Computed values

Crystal, Case, Theory, Remark, Result
gas-phase protolysis RhCp(CO)2 + CH3C(O)OH → Rh(CH3C(O)O)(CO)2 + CpH, -, transition-state theory with Eckart tunneling on ωB97M-V//ωB97X-D3(BJ), "this method missed its lab check on rates; part of the path wasn't followed, so the barrier may be higher", base-10 logarithm of the limiting high-pressure rate constant k_∞ in cm³ molecule⁻¹ s⁻¹ at 100 °C -28.3; base-10 logarithm of the limiting high-pressure rate constant k_∞ in cm³ molecule⁻¹ s⁻¹ at 200 °C -25.7; base-10 logarithm of the limiting high-pressure rate constant k_∞ in cm³ molecule⁻¹ s⁻¹ at 300 °C -23.9; base-10 logarithm of the limiting high-pressure rate constant k_∞ in cm³ molecule⁻¹ s⁻¹ at 400 °C -22.6
Co(acac)2 + Cl → Co(CH₃C(O)CHC(CH₂)O)(acac) + HCl in the gas phase, acac: acetylacetonate, transition-state theory with Eckart tunneling on ωB97M-V//ωB97X-D3(BJ), not checked against measurements, base-10 logarithm of the limiting high-pressure rate constant k_∞ in cm³ molecule⁻¹ s⁻¹ at 100 °C -10.7; base-10 logarithm of the limiting high-pressure rate constant k_∞ in cm³ molecule⁻¹ s⁻¹ at 200 °C -10.9; base-10 logarithm of the limiting high-pressure rate constant k_∞ in cm³ molecule⁻¹ s⁻¹ at 300 °C -11.0; base-10 logarithm of the limiting high-pressure rate constant k_∞ in cm³ molecule⁻¹ s⁻¹ at 400 °C -11.0
gas-phase oxidative addition of Cl₂ to RhH(CO)₃ to form RhHCl₂(CO)₃, -, transition-state theory with Eckart tunneling on CCSD(T)//ωB97X-D3(BJ), "the same calculation in ωB97M-V missed its lab check on rates; spin-contaminated; may be far slower at low pressure; its basis overbinds saddles with such heavy atoms, so the barrier is probably too low", base-10 logarithm of the limiting high-pressure rate constant k_∞ in cm³ molecule⁻¹ s⁻¹ at 100 °C -23.5; base-10 logarithm of the limiting high-pressure rate constant k_∞ in cm³ molecule⁻¹ s⁻¹ at 200 °C -21.7; base-10 logarithm of the limiting high-pressure rate constant k_∞ in cm³ molecule⁻¹ s⁻¹ at 300 °C -20.4; base-10 logarithm of the limiting high-pressure rate constant k_∞ in cm³ molecule⁻¹ s⁻¹ at 400 °C -19.4
MoCl₄F + HF → MoCl₃F₂ + HCl (gas-phase protonolysis), -, transition-state theory with Eckart tunneling on PW6B95-D3(BJ)//ωB97X-D3(BJ), the same calculation in ωB97M-V missed its lab check on rates, base-10 logarithm of the limiting high-pressure rate constant k_∞ in cm³ molecule⁻¹ s⁻¹ at 100 °C -15.7; base-10 logarithm of the limiting high-pressure rate constant k_∞ in cm³ molecule⁻¹ s⁻¹ at 200 °C -15.1; base-10 logarithm of the limiting high-pressure rate constant k_∞ in cm³ molecule⁻¹ s⁻¹ at 300 °C -14.7; base-10 logarithm of the limiting high-pressure rate constant k_∞ in cm³ molecule⁻¹ s⁻¹ at 400 °C -14.4
gas-phase ligand exchange Pt(CH3)3Cp + GeH4 → PtH(CH3)2Cp + GeH3CH3, -, transition-state theory with Eckart tunneling on PBE0-D3(BJ)//ωB97X-D3(BJ), "not checked against measurements; part of the path wasn't followed, so the barrier may be higher", base-10 logarithm of the limiting high-pressure rate constant k_∞ in cm³ molecule⁻¹ s⁻¹ at 100 °C -34.0; base-10 logarithm of the limiting high-pressure rate constant k_∞ in cm³ molecule⁻¹ s⁻¹ at 200 °C -29.8; base-10 logarithm of the limiting high-pressure rate constant k_∞ in cm³ molecule⁻¹ s⁻¹ at 300 °C -27.0; base-10 logarithm of the limiting high-pressure rate constant k_∞ in cm³ molecule⁻¹ s⁻¹ at 400 °C -25.0
Ta(CH₃)₃Cl₂ + CH₃CH₂OH → Ta(CH₃CH₂O)(CH₃)₂Cl₂ + CH₄ (gas-phase protonolysis), -, transition-state theory with Eckart tunneling on ωB97M-V//ωB97X-D3(BJ), this method missed its lab check on rates, base-10 logarithm of the limiting high-pressure rate constant k_∞ in cm³ molecule⁻¹ s⁻¹ at 100 °C -19.5; base-10 logarithm of the limiting high-pressure rate constant k_∞ in cm³ molecule⁻¹ s⁻¹ at 200 °C -18.7; base-10 logarithm of the limiting high-pressure rate constant k_∞ in cm³ molecule⁻¹ s⁻¹ at 300 °C -18.2; base-10 logarithm of the limiting high-pressure rate constant k_∞ in cm³ molecule⁻¹ s⁻¹ at 400 °C -17.7
gas-phase oxidative addition of Si₂H₆ at Ir(hfac)(CO)₂ to form Ir(SiH₃)₂(hfac)(CO)₂, hfac: hexafluoroacetylacetonate, transition-state theory with Eckart tunneling on PBE0-D3(BJ)//ωB97X-D3(BJ), the same calculation in ωB97M-V missed its lab check on rates; may be far slower at low pressure, base-10 logarithm of the limiting high-pressure rate constant k_∞ in cm³ molecule⁻¹ s⁻¹ at 100 °C -25.1; base-10 logarithm of the limiting high-pressure rate constant k_∞ in cm³ molecule⁻¹ s⁻¹ at 200 °C -23.0; base-10 logarithm of the limiting high-pressure rate constant k_∞ in cm³ molecule⁻¹ s⁻¹ at 300 °C -21.5; base-10 logarithm of the limiting high-pressure rate constant k_∞ in cm³ molecule⁻¹ s⁻¹ at 400 °C -20.5
WCl₆ + CH₃SH → W(CH₃S)Cl₅ + HCl (gas-phase protonolysis), -, transition-state theory with Eckart tunneling on PBE0-D3(BJ)//ωB97X-D3(BJ) (ωB97X-V for some structures), the same calculation in ωB97M-V missed its lab check on rates, base-10 logarithm of the limiting high-pressure rate constant k_∞ in cm³ molecule⁻¹ s⁻¹ at 100 °C -24.8; base-10 logarithm of the limiting high-pressure rate constant k_∞ in cm³ molecule⁻¹ s⁻¹ at 200 °C -22.5; base-10 logarithm of the limiting high-pressure rate constant k_∞ in cm³ molecule⁻¹ s⁻¹ at 300 °C -20.9; base-10 logarithm of the limiting high-pressure rate constant k_∞ in cm³ molecule⁻¹ s⁻¹ at 400 °C -19.8
gas-phase reaction Hf(CH3)2Cp2 + HOSiH2OSiH2OH → Hf(OSiH2OSiH2OH)(CH3)2Cp + CpH, path: direct proton transfer from the second OH; second reactant: a molecular model of a pair of neighbouring silanols; surface modeled: silica, transition-state theory with Eckart tunneling on ωB97M-V//ωB97X-D3(BJ), "not checked against measurements; part of the path wasn't followed, so the barrier may be higher", base-10 logarithm of the limiting high-pressure rate constant k_∞ in cm³ molecule⁻¹ s⁻¹ at 100 °C -24.1; base-10 logarithm of the limiting high-pressure rate constant k_∞ in cm³ molecule⁻¹ s⁻¹ at 200 °C -22.8; base-10 logarithm of the limiting high-pressure rate constant k_∞ in cm³ molecule⁻¹ s⁻¹ at 300 °C -21.8; base-10 logarithm of the limiting high-pressure rate constant k_∞ in cm³ molecule⁻¹ s⁻¹ at 400 °C -21.1
the gas-phase ligand exchange MoI4 + BCl3 → MoClI3 + BCl2I, -, transition-state theory with Eckart tunneling on ωB97M-V//ωB97X-D3(BJ), not checked against measurements, base-10 logarithm of the limiting high-pressure rate constant k_∞ in cm³ molecule⁻¹ s⁻¹ at 100 °C -19.7; base-10 logarithm of the limiting high-pressure rate constant k_∞ in cm³ molecule⁻¹ s⁻¹ at 200 °C -18.5; base-10 logarithm of the limiting high-pressure rate constant k_∞ in cm³ molecule⁻¹ s⁻¹ at 300 °C -17.8; base-10 logarithm of the limiting high-pressure rate constant k_∞ in cm³ molecule⁻¹ s⁻¹ at 400 °C -17.2
protolysis Si(CH₃)₃(N(CH₃)₂) + PH₃ → CH₃N(CH₃)Si(CH₃)₂PH₂ + CH₄ (gas phase), -, transition-state theory with Eckart tunneling on CCSD(T)//ωB97X-D3(BJ), the same calculation in ωB97M-V missed its lab check on rates, base-10 logarithm of the limiting high-pressure rate constant k_∞ in cm³ molecule⁻¹ s⁻¹ at 100 °C -52.5; base-10 logarithm of the limiting high-pressure rate constant k_∞ in cm³ molecule⁻¹ s⁻¹ at 200 °C -44.5; base-10 logarithm of the limiting high-pressure rate constant k_∞ in cm³ molecule⁻¹ s⁻¹ at 300 °C -39.2; base-10 logarithm of the limiting high-pressure rate constant k_∞ in cm³ molecule⁻¹ s⁻¹ at 400 °C -35.4
gas-phase protolysis Ti(CH3)2Cp2 + HI → Ti(CH3)Cp2I + CH4, -, transition-state theory with Eckart tunneling on ωB97M-V//ωB97X-D3(BJ), this method missed its lab check on rates, base-10 logarithm of the limiting high-pressure rate constant k_∞ in cm³ molecule⁻¹ s⁻¹ at 100 °C -16.7; base-10 logarithm of the limiting high-pressure rate constant k_∞ in cm³ molecule⁻¹ s⁻¹ at 200 °C -16.2; base-10 logarithm of the limiting high-pressure rate constant k_∞ in cm³ molecule⁻¹ s⁻¹ at 300 °C -15.9; base-10 logarithm of the limiting high-pressure rate constant k_∞ in cm³ molecule⁻¹ s⁻¹ at 400 °C -15.7
gas-phase oxidative addition TaHCp2 + H2O → TaH2Cp2(OH), -, transition-state theory with Eckart tunneling on ωB97M-V//ωB97X-D3(BJ), "this method missed its lab check on rates; needs a change of spin, so may be far slower; may be far slower at low pressure; a path in another spin may be far faster; strong spin-orbit coupling is left out", "log10 k (k in cm³ molecule⁻¹ s⁻¹, 100 °C, singlet path, high-pressure limit) -16.3; log10 k (k in cm³ molecule⁻¹ s⁻¹, 200 °C, singlet path, high-pressure limit) -15.9; log10 k (k in cm³ molecule⁻¹ s⁻¹, 300 °C, singlet path, high-pressure limit) -15.5; log10 k (k in cm³ molecule⁻¹ s⁻¹, 400 °C, singlet path, high-pressure limit) -15.2"
gas-phase reaction MoH2Cp2 + Si(OH)(CH3)(OSiH3)2 → MoH(OSi(CH3)(OSiH3)2)Cp2 + H2, second reactant: a molecular model of a silanol beside a methyl; surface modeled: a low-k organosilicate, transition-state theory with Eckart tunneling on PBE0-D3(BJ)//ωB97X-D3(BJ), not checked against measurements, base-10 logarithm of the limiting high-pressure rate constant k_∞ in cm³ molecule⁻¹ s⁻¹ at 100 °C -39.8; base-10 logarithm of the limiting high-pressure rate constant k_∞ in cm³ molecule⁻¹ s⁻¹ at 200 °C -34.9; base-10 logarithm of the limiting high-pressure rate constant k_∞ in cm³ molecule⁻¹ s⁻¹ at 300 °C -31.6; base-10 logarithm of the limiting high-pressure rate constant k_∞ in cm³ molecule⁻¹ s⁻¹ at 400 °C -29.3
"gas-phase abstraction by F from the nickel complex Ni(tmeda)Cl₂, yielding Ni(CH₃N(CH₃)CH₂CHN(CH₃)CH₃)Cl₂ and HF", tmeda: tetramethylethylenediamine, transition-state theory with Eckart tunneling on PBE0-D3(BJ)//ωB97X-D3(BJ), "not checked against measurements; in ωB97M-V at 300 °C it's limited by collisions, so only an upper bound; spin-contaminated; part of the path wasn't followed, so the barrier may be higher; overstated, as the saddle lies below the reactants", base-10 logarithm of the limiting high-pressure rate constant k_∞ in cm³ molecule⁻¹ s⁻¹ at 100 °C -9.3; base-10 logarithm of the limiting high-pressure rate constant k_∞ in cm³ molecule⁻¹ s⁻¹ at 200 °C -9.2; base-10 logarithm of the limiting high-pressure rate constant k_∞ in cm³ molecule⁻¹ s⁻¹ at 300 °C -9.2; base-10 logarithm of the limiting high-pressure rate constant k_∞ in cm³ molecule⁻¹ s⁻¹ at 400 °C -9.2
SiBr₄ + (CH₃)₂NNH₂ → SiBr₃NHN(CH₃)₂ + HBr (gas-phase protonolysis), -, transition-state theory with Eckart tunneling on ωB97M-V//ωB97X-D3(BJ), "this method missed its lab check on rates; part of the path wasn't followed, so the barrier may be higher", base-10 logarithm of the limiting high-pressure rate constant k_∞ in cm³ molecule⁻¹ s⁻¹ at 100 °C -22.4; base-10 logarithm of the limiting high-pressure rate constant k_∞ in cm³ molecule⁻¹ s⁻¹ at 200 °C -20.9; base-10 logarithm of the limiting high-pressure rate constant k_∞ in cm³ molecule⁻¹ s⁻¹ at 300 °C -19.9; base-10 logarithm of the limiting high-pressure rate constant k_∞ in cm³ molecule⁻¹ s⁻¹ at 400 °C -19.2
Mo(OH)₃F₃ + H₂O → Mo(OH)₄F₂ + HF (gas-phase protonolysis), -, transition-state theory with Eckart tunneling on CCSD(T)//ωB97X-D3(BJ), "the same calculation in ωB97M-V missed its lab check on rates; its basis overbinds saddles with such heavy atoms, so the barrier is probably too low", base-10 logarithm of the limiting high-pressure rate constant k_∞ in cm³ molecule⁻¹ s⁻¹ at 100 °C -19.7; base-10 logarithm of the limiting high-pressure rate constant k_∞ in cm³ molecule⁻¹ s⁻¹ at 200 °C -18.5; base-10 logarithm of the limiting high-pressure rate constant k_∞ in cm³ molecule⁻¹ s⁻¹ at 300 °C -17.7; base-10 logarithm of the limiting high-pressure rate constant k_∞ in cm³ molecule⁻¹ s⁻¹ at 400 °C -17.2
exchange reaction ReF₆(g) + AlCl₃(g) → ReClF₅(g) + AlCl₂F(g), -, transition-state theory with Eckart tunneling on PW6B95-D3(BJ)//ωB97X-D3(BJ), "not checked against measurements; overstated, as the saddle lies below the reactants; strong spin-orbit coupling is left out", base-10 logarithm of the limiting high-pressure rate constant k_∞ in cm³ molecule⁻¹ s⁻¹ at 100 °C -14.1; base-10 logarithm of the limiting high-pressure rate constant k_∞ in cm³ molecule⁻¹ s⁻¹ at 200 °C -14.3; base-10 logarithm of the limiting high-pressure rate constant k_∞ in cm³ molecule⁻¹ s⁻¹ at 300 °C -14.4; base-10 logarithm of the limiting high-pressure rate constant k_∞ in cm³ molecule⁻¹ s⁻¹ at 400 °C -14.5
exchange reaction SiHCl₂CH₂CH₃(g) + Zn(C₂H₅)₂(g) → SiCl₂(CH₂CH₃)₂(g) + ZnH(C₂H₅)(g), -, transition-state theory with Eckart tunneling on ωB97M-V//ωB97X-D3(BJ), not checked against measurements, base-10 logarithm of the limiting high-pressure rate constant k_∞ in cm³ molecule⁻¹ s⁻¹ at 100 °C -32.3; base-10 logarithm of the limiting high-pressure rate constant k_∞ in cm³ molecule⁻¹ s⁻¹ at 200 °C -29.0; base-10 logarithm of the limiting high-pressure rate constant k_∞ in cm³ molecule⁻¹ s⁻¹ at 300 °C -26.8; base-10 logarithm of the limiting high-pressure rate constant k_∞ in cm³ molecule⁻¹ s⁻¹ at 400 °C -25.2
the gas-phase silylation CoCl2 + SiH2Cl2 → Co(SiHCl2)Cl + HCl, -, transition-state theory with Eckart tunneling on PBE0-D3(BJ)//ωB97X-D3(BJ), not checked against measurements, base-10 logarithm of the limiting high-pressure rate constant k_∞ in cm³ molecule⁻¹ s⁻¹ at 100 °C -30.8; base-10 logarithm of the limiting high-pressure rate constant k_∞ in cm³ molecule⁻¹ s⁻¹ at 200 °C -27.0; base-10 logarithm of the limiting high-pressure rate constant k_∞ in cm³ molecule⁻¹ s⁻¹ at 300 °C -24.5; base-10 logarithm of the limiting high-pressure rate constant k_∞ in cm³ molecule⁻¹ s⁻¹ at 400 °C -22.7
the gas-phase protolysis TiCpCl2F + HF → TiCpClF2 + HCl, -, transition-state theory with Eckart tunneling on CCSD(T)//ωB97X-D3(BJ), "the same calculation in ωB97M-V missed its lab check on rates; its basis overbinds saddles with such heavy atoms, so the barrier is probably too low", base-10 logarithm of the limiting high-pressure rate constant k_∞ in cm³ molecule⁻¹ s⁻¹ at 100 °C -18.7; base-10 logarithm of the limiting high-pressure rate constant k_∞ in cm³ molecule⁻¹ s⁻¹ at 200 °C -17.6; base-10 logarithm of the limiting high-pressure rate constant k_∞ in cm³ molecule⁻¹ s⁻¹ at 300 °C -16.9; base-10 logarithm of the limiting high-pressure rate constant k_∞ in cm³ molecule⁻¹ s⁻¹ at 400 °C -16.3
the gas-phase abstraction Ti(CH3CH(CH3)O)4 + CH3 → Ti(CH3CH(CH3)O)3(CH3C(CH3)O) + CH4, -, transition-state theory with Eckart tunneling on ωB97M-V//ωB97X-D3(BJ), not checked against measurements, base-10 logarithm of the limiting high-pressure rate constant k_∞ in cm³ molecule⁻¹ s⁻¹ at 100 °C -16.5; base-10 logarithm of the limiting high-pressure rate constant k_∞ in cm³ molecule⁻¹ s⁻¹ at 200 °C -15.7; base-10 logarithm of the limiting high-pressure rate constant k_∞ in cm³ molecule⁻¹ s⁻¹ at 300 °C -15.2; base-10 logarithm of the limiting high-pressure rate constant k_∞ in cm³ molecule⁻¹ s⁻¹ at 400 °C -14.7
the gas-phase ligand exchange PtF6 + SiH2Cl2 → PtClF5 + SiH2ClF, -, transition-state theory with Eckart tunneling on PW6B95-D3(BJ)//ωB97X-D3(BJ), "not checked against measurements; in ωB97M-V at 300 °C it's limited by collisions, so only an upper bound; a lower saddle may exist; overstated, as the saddle lies below the reactants; strong spin-orbit coupling is left out", base-10 logarithm of the limiting high-pressure rate constant k_∞ in cm³ molecule⁻¹ s⁻¹ at 100 °C -9.6; base-10 logarithm of the limiting high-pressure rate constant k_∞ in cm³ molecule⁻¹ s⁻¹ at 200 °C -9.5; base-10 logarithm of the limiting high-pressure rate constant k_∞ in cm³ molecule⁻¹ s⁻¹ at 300 °C -9.5; base-10 logarithm of the limiting high-pressure rate constant k_∞ in cm³ molecule⁻¹ s⁻¹ at 400 °C -9.7
the gas-phase ligand exchange InF3 + SiH(CH3)3 → InHF2 + SiF(CH3)3, -, transition-state theory with Eckart tunneling on PW6B95-D3(BJ)//ωB97X-D3(BJ), "not checked against measurements; overstated, as the saddle lies below the reactants", base-10 logarithm of the limiting high-pressure rate constant k_∞ in cm³ molecule⁻¹ s⁻¹ at 100 °C -10.6; base-10 logarithm of the limiting high-pressure rate constant k_∞ in cm³ molecule⁻¹ s⁻¹ at 200 °C -11.4; base-10 logarithm of the limiting high-pressure rate constant k_∞ in cm³ molecule⁻¹ s⁻¹ at 300 °C -11.9; base-10 logarithm of the limiting high-pressure rate constant k_∞ in cm³ molecule⁻¹ s⁻¹ at 400 °C -12.2